{"formula": "La2PtGe2", "sg": "C2/m, no. 12", "xc": "DFT (r2SCAN)", "single-crystal elastic constant C44 [GPa]": 47.8, "single-crystal elastic constant C55 [GPa]": 40.8, "single-crystal elastic constant C66 [GPa]": 33.3, "single-crystal elastic constant C15 [GPa]": -8.3, "single-crystal elastic constant C25 [GPa]": -10.4, "single-crystal elastic constant C35 [GPa]": -21.2}
{"formula": "Ti4NbRh3", "sg": "P4/mmm, no. 123", "xc": "DFT (r2SCAN)", "ratio of absorption cross-section to particle volume for a small sphere suspended in water at wavelengths of 400 to 700 nm [μm²/μm³]": 12, "ratio of absorption cross-section to particle volume for a small sphere suspended in water at wavelengths of 700 to 1350 nm [μm²/μm³]": 4.5}